Q: What does rev-vdW-DF2 give for the reaction Al(CH3CH(CH2)CH3)(acac)* → Al(acac)* + CH3CH(CH2)CH3* on Al/Rh-terminated RhAl(110) (acac: acetylacetonate)?
A: The d_TS(Al-C), breaking bond is 3.41 Å, the abs(ν_imag) at the TS, rigid slab is 13 cm^-1, the q_ads(TS), net Bader charge is 0.67 e and the ΔE_ZPE‡ for the forward reaction is -0.01 eV.

Q: What does rev-vdW-DF2 give for the reaction Al(CH3CH(CH2)CH3)2(hfac)* → Al(CH3CH(CH2)CH3)(hfac)* + CH3CH(CH2)CH3* on Al-terminated θ-CuAl2(001) (hfac: hexafluoroacetylacetonate) (remark: further bonds break past the saddle)?
A: The d_TS(Al-C), breaking bond is 2.71 Å, the abs(ν_imag) at the TS, rigid slab is 99 cm^-1, the q_ads(TS), net Bader charge is -1.75 e and the ΔE_ZPE‡ for the forward reaction is -0.01 eV.

Q: What does rev-vdW-DF2 give for Al(CH3)* + H* → Al* + CH4* on the Ru(10-11) surface (remark: a lower path, on which other bonds change too, may exist)?
A: The d_TS(Al-C), breaking bond is 2.16 Å, the C···H distance in the TS geometry (bond making) is 1.48 Å, the abs(ν_imag) at the TS, rigid slab is 1364 cm^-1, the q_ads(TS), net Bader charge is 1.24 e and the ΔE_ZPE‡ for the forward reaction is -0.04 eV.

Task: estimate the rev-vdW-DF2 result for the reaction AlH(Cp)* → AlH* + (Cp)* on Al/Ni-terminated NiAl(110) (remark: the barrier may be too low, as DFT didn't follow the whole path).
Answer: d_TS(Al-C), breaking bond 3.08 Å, abs(ν_imag) at the TS, rigid slab 25 cm^-1, q_ads(TS), net Bader charge -0.15 e and ΔE_ZPE‡ for the forward reaction -0.10 eV

Q: What does rev-vdW-DF2 give for the bond scission of adsorbed Al(CH3)2F that gives Al(CH3)F* and CH3* on the Al-terminated (110) surface of Al3Ti?
A: The d_TS(Al-C), breaking bond is 2.47 Å, the abs(ν_imag) at the TS, rigid slab is 33 cm^-1, the q_ads(TS), net Bader charge is -1.17 e and the ΔE_ZPE‡ for the forward reaction is 0.01 eV.

Task: estimate the rev-vdW-DF2 result for Al(C2H5)Br* dissociation into AlBr* and C2H5* on the Al/Sc-terminated Al3Sc(111) surface.
Answer: d_TS(Al-C), breaking bond 2.58 Å, abs(ν_imag) at the TS, rigid slab 131 cm^-1, q_ads(TS), net Bader charge -1.05 e and ΔE_ZPE‡ for the forward reaction -0.04 eV

Task: estimate the rev-vdW-DF2 result for the reaction Al(CH3CH(CH2)CH3)3Cl* + Ti(N(CH3)2)2Cl* → Ti(CH3CH(CH2)CH3)(N(CH3)2)2Cl* + Al(CH3CH(CH2)CH3)2Cl* on Al-terminated γ-TiAl(110).
Answer: d_TS(Al-C), breaking bond 2.38 Å, C···Ti distance in the TS geometry (bond making) 2.46 Å, abs(ν_imag) at the TS, rigid slab 216 cm^-1, q_ads(TS), net Bader charge -1.32 e and ΔE_ZPE‡ for the forward reaction 0.02 eV

Q: What does rev-vdW-DF2 give for Al(CH3)2(a) → Al(CH3)(a) + CH3(a) on the molybdenum (321) surface?
A: The d_TS(Al-C), breaking bond is 2.77 Å, the abs(ν_imag) at the TS, rigid slab is 94 cm^-1, the q_ads(TS), net Bader charge is 0.11 e and the ΔE_ZPE‡ for the forward reaction is -0.02 eV.

Task: estimate the rev-vdW-DF2 result for the reaction Al(CH3CH(CH2)CH3)F* → AlF* + CH3CH(CH2)CH3* on Al/Co-terminated CoAl(110).
Answer: d_TS(Al-C), breaking bond 2.43 Å, abs(ν_imag) at the TS, rigid slab 88 cm^-1, q_ads(TS), net Bader charge 0.47 e and ΔE_ZPE‡ for the forward reaction -0.03 eV

Task: estimate the rev-vdW-DF2 result for the reaction Al(N(CH3)2)2(CH3)* → Al(N(CH3)2)2* + CH3* on Al-terminated Al3Ta(110).
Answer: d_TS(Al-C), breaking bond 3.77 Å, abs(ν_imag) at the TS, rigid slab 149 cm^-1 and ΔE_ZPE‡ for the forward reaction -0.07 eV

Task: estimate the rev-vdW-DF2 result for Al(CH3CH(CH2)CH3)3F* → Al(CH3CH(CH2)CH3)2F* + CH3CH(CH2)CH3* on the Al/Ir-terminated IrAl(110) surface (remark: the barrier may be far too high, as the path may not begin at the reactant's lowest pose; the path may not begin at the reactant's pose).
Answer: d_TS(Al-C), breaking bond 2.23 Å, abs(ν_imag) at the TS, rigid slab 349 cm^-1, q_ads(TS), net Bader charge -0.59 e and ΔE_ZPE‡ for the forward reaction -0.09 eV

Task: estimate the rev-vdW-DF2 result for Al(CH3)2(a) → Al(CH3)(a) + CH3(a) on the copper (111) surface.
Answer: d_TS(Al-C), breaking bond 2.88 Å, abs(ν_imag) at the TS, rigid slab 107 cm^-1, q_ads(TS), net Bader charge 0.72 e and ΔE_ZPE‡ for the forward reaction 0.00 eV

Q: What does rev-vdW-DF2 give for Al(CH3)2(a) → Al(CH3)(a) + CH3(a) on the nickel (111) surface?
A: The d_TS(Al-C), breaking bond is 2.42 Å, the abs(ν_imag) at the TS, rigid slab is 70 cm^-1, the q_ads(TS), net Bader charge is 0.91 e and the ΔE_ZPE‡ for the forward reaction is -0.01 eV.

Task: estimate the rev-vdW-DF2 result for the reaction Al(Me-amd)(CH3)2* → Al(Me-amd)(CH3)* + CH3* on Al-terminated RuAl(100) (Me-amd: N,N'-dimethylacetamidinate).
Answer: d_TS(Al-C), breaking bond 3.66 Å, abs(ν_imag) at the TS, rigid slab 232 cm^-1, q_ads(TS), net Bader charge -0.50 e and ΔE_ZPE‡ for the forward reaction -0.05 eV